Simulation summary

| compound | symmetry | case | functional | remark | E_vac − E_VBM [eV] |
|---|---|---|---|---|---|
| NbO5V | #8 | (010)-oriented surface, 7.4 Å film | r²SCAN | - | 7.27 |
| CdH2SnSr | #156 | (11-20)-oriented surface, 11.9 Å film | r²SCAN | - | 4.29 |
| Bi4SSb2Te8 | #12 | free-standing 2D crystal, 2 layers | GGA-PBE | - | 4.93 |
| NaNbO3 | R3c | (11-20) surface, 5.5 Å film | r²SCAN | - | 6.07 |
| CsCl-type cesium hydride | - | (110)-oriented surface, 21.8 Å film | r²SCAN | - | 3.00 |
| AlGa5Se3Te3 | - | free-standing 2D crystal | HSEsol | doubtful | 5.81 |
| Al3In3Se4Te2 | - | free-standing 2D crystal | r²SCAN+rVV10 | doubtful | 5.54 |
| ordered Mg0.5Cd0.5S0.5Se0.5 | #160 | (11-20)-oriented surface, 8.3 Å film | GGA-PBEsol | - | 6.17 |